Computed values

Within r2SCAN+rVV10//rev-vdW-DF2, Ir(CH2CHCHCH2)/Ir(211) (remark: the same calculation in rev-vdW-DF2 missed its lab check) is found to have a formation energy (against Ir(s), CH4(g) and H2(g)) of 2.08 eV.

the aqueous conversion of [Mn(NH3)3(OH)(H2O)]⁺ (trigonal bipyramidal, sextet) to [Mn(NH3)3(OH)(H2O)2]⁺ (octahedral, sextet) (balanced by liquid water) was studied in ωB97M-V/SMD//B3LYP-D4 with 12 explicit outer waters and a learned potential's vibrations (remark: not checked against measurements; unsure by about 10 kJ/mol), where its standard Gibbs energy change at 25 °C equals 1.0 kJ/mol.

A Sn-on-P substitution (Sn_P) in zinc-blende boron phosphide [F-43m] was studied in DD-RSH-CAM (remark: this method missed its lab check), where its transition level above valence band (0/-1) equals 0.54 eV and its transition level below conduction band (0/-1) equals 1.41 eV.

a free pair of neutral cobalt and bromine atoms (lowest electronic state found, head-on collision, by centre-of-mass energy) was studied in scalar-relativistic r2SCAN (remark: not checked against measurements; r2SCAN's free Co atom has a configuration that isn't the lowest in CCSD(T)), where its distance of closest approach (at 1 eV) equals 1.659 Å, its distance of closest approach (at 3 eV) equals 1.592 Å, its distance of closest approach (at 10 eV) equals 1.446 Å, its distance of closest approach (at 30 eV) equals 1.247 Å and its distance of closest approach (at 100 eV) equals 1.004 Å.

the dipolar dissociation (DD) channel e⁻ + SnClI2 → I⁻ + [SnClI]⁺ + e⁻ (gas phase) was studied in CCSD(T)//ωB97X-D3(BJ) (remark: not checked against measurements), where its thermochemical threshold energy at 0 K equals 7.13 eV.

Within harmonic transition-state theory on RPBE//rev-vdW-DF2, the loss of one Br atom from adsorbed MoBr4 to the Mo(110) surface, leaving MoBr3* and Br*, at an iodine precoverage of 5.3 atoms per nm² (1.12 nm² cell) (remark: the barrier may be too high, as the path starts above the reactants' lowest state; the layer rearranges into a higher form than its reference, and a lower one may exist; the barrier may be too low, as DFT didn't follow the whole path) is found to have a log10 of the reaction probability per collision from the gas (300 °C, if the layer doesn't block it) of -13.7.

Within r²SCAN, LiGe [I41/amd] (r2SCAN structure) is found to have a mean Fermi velocity of 8.79 ×10⁵ m/s.

Within r2SCAN+rVV10, one Cr atom on free-standing monolayer 1H-WS2 with one S vacancy in the upper face (where it lands from above) (remark: this method missed its lab check) is found to have a height above the sheet's mid-plane of 2.09 Å.

Na on Al's site in α-Al2O3 [R-3c] (charge -2, no free-carrier scattering, 1e20 defects/cm³, averaged over directions) was studied in r2SCAN + T-matrix and Boltzmann transport (remark: this method missed its lab check on dopants that give free carriers; the defect's scattering is probably a little low), where its lattice thermal conductivity at 300 K (with only the defect's force-constant change) equals 33.6 W/(m K).

Within transition-state theory on r2SCAN+rVV10, the reaction WF6 → WF5* + F* at a full inhibitor layer of butanethiol (bound by BuSH → C4H9S* + ½ H2; 5.6 per nm²) on pristine (100) surface of TiN (1.78 nm² cell, gas at 10 Pa) (remark: not checked against measurements; an unconfirmed saddle; its electronic state is in doubt; other bonds change too; the inhibitors move aside, over an unknown barrier; the reference layer relaxed to a lower form; with estimated vibrations) is found to have a Arrhenius activation energy of the reaction from the adsorbed state (400 °C) of 1.40 eV, a log10 of the prefactor of the reaction from the adsorbed state in s⁻¹ (400 °C) of 10.9, a log10 of the rate constant of the reaction from the adsorbed state in s⁻¹ (400 °C) of 0.4 and a log10 of the forward rate per site in s⁻¹, ignoring the reverse reaction (400 °C) of -8.6.

Within optB88-vdW//r2SCAN+rVV10, the reaction Ru(tmm)(CO)3 → Ru(tmm)(CO)2* + CO* (Ru(tmm)(CO)3 = tricarbonyl(trimethylenemethane)ruthenium) at a full inhibitor layer of 3-hexyne (bound by hexyne → C6H9* + ½ H2; 3.2 per nm²) on clean (0001) surface of ruthenium (1.57 nm² cell) (remark: not checked against measurements) is found to have a transition-state energy (relative to the separated reactants) of 1.39 eV, an activation barrier (from the adsorbed state) of 1.92 eV, a shift of the transition-state energy by the inhibitor (inhibited less uninhibited surface, each at its best site) of 4.54 eV and a reaction energy (from the separated reactants to the adsorbed products) of -0.33 eV.

the gas-phase dissociative ionization e⁻ + NiCpH → NiCp + H⁺ + 2 e⁻ was studied in CCSD(T)//ωB97X-D3(BJ) (remark: not checked against measurements), where its thermochemical threshold energy at 0 K equals 16.36 eV.

an SnS-type monolayer of SnSe (at +2% biaxial strain, in a form with the cell's two metals shifted opposite ways, on the polar form's lattice) was studied in r²SCAN (remark: not checked against measurements), where its energy relative to the polar form equals 98.24 meV per 4-atom cell.

A Cl atom (in Cl3Nb; bonded to Nb, and to Ru of the surface) of reacted NbCl5 (split into Cl3Nb (on Al and Ru) and 2 × Cl (on Al and Ru)) on bare, unpassivated (110) RuAl (coverage 1.00 per nm²) was studied in r2SCAN+rVV10 (remark: other products may be lower), where its bond length Cl-Nb equals 2.41 Å, its bond length Cl-Ru (to the surface) equals 2.43 Å and its height above the adsorbate-free surface's top heavy atom equals 2.6 Å.

A La-on-Hf substitution (La_Hf) in ordered Hf0.5Zr0.5O2 [Pc] (polar orthorhombic phase, Hf and Zr in alternate (001) planes, charge +2, spin 3/2, about C1 symmetry, nucleus: La with 8 O at 2.29 to 2.95 Å, part of the defect, 4.66 Å from the atom with the most spin) was studied in HSE06 (remark: a lower, rearranged state exists; the defect's images may have set the spin's place; the isotropic part lacks core polarization), where its principal ¹³⁹La hyperfine value (smallest in size) equals 28.5 MHz, its principal ¹³⁹La hyperfine value (middle in size) equals 38.5 MHz and its principal ¹³⁹La hyperfine value (largest in size) equals 73.7 MHz.

Within CCSD(T)//PBE0-D3(BJ), the gas-phase reaction Ti(MeCp)Br3 → Ti(MeCp)Br2 + Br is found to have a bond dissociation enthalpy at 298 K of 300.0 kJ/mol.

a free pair of neutral chromium and ruthenium atoms (lowest electronic state found, relative to the separate atoms) was studied in scalar-relativistic PBE0 (remark: not checked against measurements), where its interaction energy (0.6 Å apart) equals 970.9 eV, its interaction energy (0.7 Å apart) equals 529.1 eV, its interaction energy (0.8 Å apart) equals 294.2 eV, its interaction energy (0.9 Å apart) equals 169.2 eV, its interaction energy (1 Å apart) equals 99.13 eV and its interaction energy (1.1 Å apart) equals 57.85 eV.

An H atom (neighbours Ga at 1.57 Å (which has 3 O); nearest O at 2.59 and 2.72 Å) at interstitial H (charge -1; as H on metal; nearest metals Ga at 1.6 Å, Zn at 2.4 Å, In at 2.7 Å, In at 3.3 Å and In at 3.3 Å) in amorphous phase of In-Ga-Zn-O with 2:1:1 cation stoichiometry was studied in HSE06 on r2SCAN geometries (remark: such values missed their lab check, which had only other elements; a learned potential made the glass; usually not the lowest form at this charge), where its quadrupole coupling C_Q of ²H equals 0.075 MHz and its field-gradient asymmetry η equals 0.07.

A Hf monovacancy (V_Hf) in HfAl [Cmcm] was studied in RPBE (remark: the same calculation in r2SCAN missed its lab check on diffusion in compounds), where its migration barrier (along a) equals 1.64 eV, its activation energy of diffusion, formation plus migration (along a, stoichiometric crystal at 300 °C) equals 4.33 eV, its migration barrier (along c) equals 1.64 eV and its activation energy of diffusion, formation plus migration (along c, stoichiometric crystal at 300 °C) equals 4.33 eV.

the cleavage of the Si(OH)2-Si backbond by HF2⁻ in water on an edge of the H-capped Si10 cage model of Si(100) (3 further explicit waters, etchant at 1 mol/L, associative path) was studied in ωB97M-V/SMD//B3LYP-D4 (remark: this method missed its lab check; the change with temperature is unreliable), where its Gibbs energy barrier at 80 °C (largest rise from the reactants or any minimum reached first) equals 62.6 kJ/mol and its log10 of the Eyring rate per bond in s⁻¹ (80 °C, 1 mol/L of etchant) equals 3.6.

Within RPBE//rev-vdW-DF2, the cobalt (0001) surface with adsorbed CH3O (0.85 nm² cell) (remark: not checked against measurements) is found to have a mean formation energy per adsorbate (1.2 per nm², against CH4(g), H2O(g) and H2(g)) of 1.16 eV, a mean formation energy per adsorbate (2.4 per nm², against CH4(g), H2O(g) and H2(g)) of 1.24 eV, a mean formation energy per adsorbate (3.5 per nm², against CH4(g), H2O(g) and H2(g)) of 1.27 eV, a mean formation energy per adsorbate (4.7 per nm², against CH4(g), H2O(g) and H2(g)) of 1.33 eV, a mean formation energy per adsorbate (5.9 per nm², against CH4(g), H2O(g) and H2(g)) of 1.40 eV and a mean formation energy per adsorbate (7.1 per nm², against CH4(g), H2O(g) and H2(g)) of 1.47 eV.

Within HSE06, wurtzite GaN with Li on 8.33% of the cation sites and Si on 16.7% of the cation sites (stress-free, one quasi-random Ga36Si8Li4N48 cell) (remark: the same calculation in r2SCAN+rVV10 missed its lab check) is found to have an optical permittivity perpendicular to c of 4.86 and an optical permittivity along c of 4.99.

A N monovacancy (V_N) in aluminum nitride (in its lowest form at each charge) was studied in HSE06 (remark: the spin is unsure; not checked against measurements), where its transition level above the valence band top at a hydrostatic volume change of -1.5% (0/-1) equals 4.801 eV, its transition level above the valence band top at a hydrostatic volume change of +1.5% (0/-1) equals 4.738 eV, its transition level above the valence band top at -2% biaxial strain in the (001) plane (0/-1) equals 4.919 eV, its transition level above the valence band top at +2% biaxial strain in the (001) plane (0/-1) equals 4.551 eV, its transition level above the valence band top at -1% strain under uniaxial stress along [100] in the most favourable orientation (0/-1) equals 4.788 eV and its transition level above the valence band top at +1% strain under uniaxial stress along [100] in the most favourable orientation (0/-1) equals 4.722 eV.

Within optB88-vdW//rev-vdW-DF2, the dissociation step Mo(NH3)I(ad) → MoI(ad) + NH3(ad) on β-Mo2N(001) with mixed Mo/N termination (remark: the same calculation in rev-vdW-DF2 missed its lab check) is found to have an activation barrier from the adsorbed reactant of 0.79 eV.

rutile TiO2–HfO2 with (110) superlattice ordering (1 and 1 cation planes in turn, stress-free, space group Pm, the ideal rutile cell's axes a ≤ b) was studied in r2SCAN+rVV10 (remark: this method missed its lab check; the cell is polar, so this may be a frozen ferroelectric's response; undoped rutile TiO2 comes out much too soft), where its soft-mode frequency along a equals 193 cm-1, its soft-mode frequency along b equals 193 cm-1, its soft-mode frequency along c equals 66 cm-1, its soft-mode share of the ionic permittivity along a equals 0.48, its soft-mode share of the ionic permittivity along b equals 0.48 and its soft-mode share of the ionic permittivity along c equals 0.49.

Within DD-PBE0 on HSE06 geometries, the As-C pair (As_Si–C_i) in silicon (charge 0, spin 1/2, about Cs symmetry, nucleus: Si with 1 C at 1.86 Å and 3 Si at 2.32 to 2.43 Å, 1.86 Å from the atom with the most spin) (remark: sensitive to the k-mesh; the isotropic part lacks core polarization) is found to have an isotropic ²⁹Si hyperfine coupling a of 27.5 MHz and an axial ²⁹Si hyperfine coupling b (A∥ = a + 2b) of -0.14 MHz.

Within r2SCAN with HSE06 band edges, Co in an interstitial position (Co_i) in α-aluminum fluoride [R-3c] (remark: a lower state may be missing; less sure for a partly filled d or f shell; an unsure finite-size correction; the host's gap may be too narrow) is found to have a transition level above valence band (+2/+1) of 5.24 eV and a transition level below conduction band (+2/+1) of 5.27 eV.

Within transition-state theory on optB88-vdW//r2SCAN+rVV10, the reaction O-H* + Hf(MeCp)2Me2 → O-Hf(MeCp)2Me* + CH4 (Hf(MeCp)2Me2 = dimethylbis(methylcyclopentadienyl)hafnium) at a full inhibitor layer of acetic acid (bound by AcOH + OH* → C2H3O2* + H2O; 6.7 per nm²), less one molecule per cell, on amorphous HfO2 film surface with an areal OH density of 6.7/nm² (1.19 nm² cell, gas at 10 Pa) (remark: not checked against measurements; a surface atom is drawn up, over an unknown barrier; an unconfirmed saddle; one patch of a glass that a learned potential made; with estimated vibrations) is found to have a Arrhenius activation energy of the reaction from the adsorbed state (250 °C) of 1.34 eV, a log10 of the rate constant of the reaction from the adsorbed state in s⁻¹ (250 °C) of -0.5, a log10 of the reverse rate constant in s⁻¹ (250 °C) of -11.5 and a log10 of the reaction probability per collision (250 °C) of -9.9.

Within LAK + Boltzmann transport, RhSi(010) (MnP prototype) with randomly placed, subsequently annealed O atoms at an areal density of 7.8 per nm² (mean of 2 samples, 142 Å² surface cell) (remark: the same calculation in r2SCAN missed its lab check on pure metals) is found to have a diffuseness 1 - p of electron scattering (share of drift momentum lost, 0 if specular) of 0.935, an added resistivity times thickness per surface of a thick film (averaged over current directions) of 189.65 μΩ cm nm, an added resistivity times thickness per surface of a thick film (current along [100]) of 330.13 μΩ cm nm and an added resistivity times thickness per surface of a thick film (current along [001]) of 49.68 μΩ cm nm.

the chlorine-on-oxygen substitutional defect in amorphous indium-gallium-zinc oxide (In:Ga:Zn molar ratio of 1:1:2) (at an O site originally bonded to Ga at 1.90 Å, Zn at 2.08 Å, In at 2.09 Å, Zn at 2.25 Å, Fermi level at the conduction band minimum, against ½Cl2 and ½O2) was studied in r²SCAN (remark: a learned potential made the glass; not checked against measurements; one site in one model), where its formation energy (charge +1) equals 1.23 eV.

[YF4(OH)(H2O)2]²⁻(aq) (pentagonal bipyramidal, singlet) was studied in B3LYP-D4/C-PCM with no outer waters, where its O-H bond length of the most positive H equals 0.969 Å, its zero-point energy equals 168.8 kJ/mol and its coordination number of Y equals 7.

Within r2SCAN+rVV10//rev-vdW-DF2, the reaction Al(iPr-amd)(CH3)* → Al(iPr-amd)* + CH3* on Al-terminated θ-CuAl2(001) (iPr-amd: N,N'-diisopropylacetamidinate) (remark: this method puts whole depositions too far uphill) is found to have a reaction energy (each species adsorbed separately) of 0.36 eV.